Simulation summary

compound; case; functional; remark; result
hydrogenated amorphous silicon carbide (SiC:H) with 42% H (modelled as Si40C44H60); one N2 molecule, at one cell's bottleneck, centred 1.39 Å from the nearest atom of the undisturbed glass, closest contact N to H 2.11 Å; r2SCAN+rVV10; the glass is a bond-switching model; "length of the hop over the barrier 7.3 Å; largest net move of an atom of the glass in the hop over the barrier 0.6 Å; barrier of that single hop from its shallower side (at coarser settings) 1.06 eV; barrier of that single hop from its deeper side (at coarser settings) 1.27 eV"
elementary step HCOOH* + * → HCO* + OH* on Ir(111); -; r2SCAN+rVV10//rev-vdW-DF2; not checked against measurements; reaction energy (each species adsorbed separately) 0.00 eV
amorphous Al2O3 with 7.2 F per nm²; reaction Al(CO)* + CO(g) → Al(CO)2* at a top Al atom (originally bonded to 2 O and 2 F), 1.11 nm² cell; r2SCAN+rVV10; "not checked against measurements; a state may be metastable; one patch of a glass that a learned potential made; the surface is metastable, as it has a lower form"; reaction energy of the ligand's uptake 0.35 eV
an isolated pair of neutral H and Ca atoms; lowest electronic state found, spin-unrestricted; scalar-relativistic r2SCAN; -; "net number of unpaired spins (0.125 Å apart) 3; net number of unpaired spins (0.15 Å apart) 1; net number of unpaired spins (0.2 Å apart) 1; net number of unpaired spins (0.25 Å apart) 1; net number of unpaired spins (0.3 Å apart) 1; net number of unpaired spins (0.35 Å apart) 1"
surface-bound SiF on silicon-terminated NiSi2(111); -; rev-vdW-DF2; this method missed its lab check; formation energy (against HF(g), SiH4(g) and H2(g)) -1.03 eV
gaseous Ge(OH)(acac); name: (acetylacetonato)(hydroxo)germanium; ωB97X-D3(BJ); -; zero-point energy 3.454 eV
the gas-phase dissociative electron attachment e⁻ + SiH3(SiMe3) → SiH2(SiMe3) + H⁻; -; CCSD(T)//ωB97X-D3(BJ); not checked against measurements; thermochemical threshold energy at 0 K 3.02 eV
B4 ZnO; substitutional Be impurity at the Zn site (Be_Zn), uncharged defects, concentration 1×10^20 cm^-3; r2SCAN + T-matrix and Boltzmann transport; this method missed its lab check; "lattice thermal conductivity at 300 K (perpendicular to c) 37.3 W/(m K); lattice thermal conductivity at 300 K (along c) 41.3 W/(m K)"
a-InGaZnO (In:Ga:Zn = 2:1:3); "O atom (bonded to 1 In, 1 Ga and 2 Zn; 2.84 Å from the defect) at an O vacancy holding one H (charge +1; as H on metal; the missing O was bonded to 1 In, 2 Ga and 1 Zn; nearest metals Ga at 1.8 Å, Zn at 2.0 Å, Ga at 2.3 Å, In at 2.6 Å and In at 3.3 Å)"; HSE06 on r2SCAN geometries; "such values missed their lab check; a learned potential made the glass"; quadrupole coupling C_Q of ¹⁷O -2.48 MHz
amorphous Ga-Zn-O with Ga:Zn = 1:2; metal with a share of the trapped electrons at an O vacancy (charge 0); HSE06 ΔSCF on r2SCAN geometries; "not checked against measurements; a learned potential made the glass"; "core-level Zn 2p binding-energy shift (relative to its element's mean in the defect-free film, mean over 4 sites where that is Zn) -0.09 eV; core-level Zn 2p binding-energy shift (relative to its element's mean in the defect-free film, lowest of 4 sites where that is Zn) -0.42 eV; core-level Zn 2p binding-energy shift (relative to its element's mean in the defect-free film, highest of 4 sites where that is Zn) 0.36 eV; scatter (1σ) of the core-level Zn 2p binding-energy shift (over 4 sites where that is Zn) 0.34 eV"
interstitial O near the interface of amorphous HfO2 on amorphous In3GaZn2O8; 5.8 Å into the amorphous In3GaZn2O8 from interface 2, bonded to 1 O at charge +2, bonded to 1 Ga + 2 In + 1 Zn at charge -2; HSE06; "one site in one model; a metastable level; the glass itself may hold the carrier; the defect moves or rebonds away from this site; not converged with the cell's size; this method missed its lab check"; "transition level above valence band of amorphous In3GaZn2O8 (+1/0) 0.69 eV; transition level below conduction band of amorphous In3GaZn2O8 (+1/0) 1.57 eV; transition level above valence band of amorphous HfO2 (+1/0) 0.89 eV; transition level below conduction band of amorphous HfO2 (+1/0) 4.67 eV; transition level above valence band of amorphous In3GaZn2O8 (-1/-2) 1.36 eV; transition level below conduction band of amorphous In3GaZn2O8 (-1/-2) 0.90 eV"
bare GaAs(110) surface; reaction HfCl4 → HfCl3* + Cl* (dissociative adsorption), surface cell area 1.35 nm²; transition-state theory on RPBE//r2SCAN+rVV10; r2SCAN+rVV10 missed its lab check on barriers; "log10 of the rate of crossing the barrier in s⁻¹ (from the gas at 1 Torr, per free site, 300 °C) -4.6; log10 of the rate of crossing the barrier in s⁻¹ (from the gas at 1 Torr, per free site, 400 °C) -3.8"
bare TiN(100) surface; "reaction RuCp2 → C10H9Ru* + H* (by C-H scission, with the H going to the surface's N; RuCp2 = bis(cyclopentadienyl)ruthenium) at a full inhibitor layer of acetic acid (bound by AcOH → C2H3O2* + ½ H2; 5.6 per nm²), less one molecule per cell,, 1.78 nm² supercell, gas pressure 10 Pa"; transition-state theory on rev-vdW-DF2//r2SCAN+rVV10; "not checked against measurements; with estimated vibrations"; log10 of the rate constant of the reaction from the adsorbed state in s⁻¹ (250 °C) -3.9
aqueous reaction CH3C(O)OOH + H14Si9 (SMILES [SiH2]1[SiH]2[SiH2][SiH]3[SiH2][SiH]1[SiH2][SiH]3[SiH2]2) → CH3COOH + H14OSi9 (SMILES O[Si]12[SiH2][SiH]3[SiH2][SiH]([SiH2][SiH]1[SiH2]3)[SiH2]2); in pure water, 1 M undissociated molecules, continuum solvation only; ωB97M-V/C-PCM//B3LYP-D4; checked against only a few measurements; Gibbs energy of reaction at 25 °C -393.4 kJ/mol
La⁻ + OH channel in DEA to La(OH) in the gas phase; -; ωB97M-V//ωB97X-D3(BJ); "not checked against measurements; an atom's spin-orbit lowering may be too small"; thermochemical threshold energy at 0 K 5.18 eV
H-covered 4H-SiC(0001) with bilayer steps, apart from the reacting sites; "reaction C2H2(g) → C2H2* (addition to dangling bonds; one C atom bonds to each site) at an atom of a step's edge and a top atom bonded to it (bare C and bare Si), surface cell area 2.62 nm²"; transition-state theory on ωB97M-V//r2SCAN+rVV10; r2SCAN+rVV10 missed its lab check on barriers; "log10 of the rate of crossing the barrier in s⁻¹ (from the gas at 1 Torr, per free site, 1100 °C) 4.3; log10 of the rate of crossing the barrier in s⁻¹ (from the gas at 1 Torr, per free site, 1350 °C) 4.1; log10 of the rate of crossing the barrier in s⁻¹ (from the gas at 1 Torr, per free site, 1600 °C) 4.0; log10 of the rate constant of crossing the barrier in s⁻¹ (from the adsorbed state, 1100 °C) 11.6; log10 of the rate constant of crossing the barrier in s⁻¹ (from the adsorbed state, 1350 °C) 11.7; log10 of the rate constant of crossing the barrier in s⁻¹ (from the adsorbed state, 1600 °C) 11.8"